Crystal & Space group & Case & Functional & Result \\
\hline
NbAlB4 & Pmmm & biaxial ε∥ = +1.2%, (100) plane & PBE+SOC & mean density of states in a window of roughly ±0.2 eV centred on EF 0.227 states/eV per atom \\
MoReS4 & P-6m2 & - & PBE+D3(BJ) & average volume per atom 17 Å3/atom \\
PtPdNi2Ge4 & Pm & - & PBEsol & average Pt-site bond length (6 nearest neighbors) 2.515 Å \\
Sr2NbRuO6 & C2/m & - & PBE & mean density of states in a window of roughly ±0.2 eV centred on EF 0.323 states/eV per atom; spin polarisation in the vicinity of the Fermi level -84.91 %; largest local magnetic moment (spin contribution) 0.778 μ_B \\